When Cs2CaCl2I2 (space group I4/mmm) is calculated with DFT (r2SCAN), the static dielectric constant is 6.0.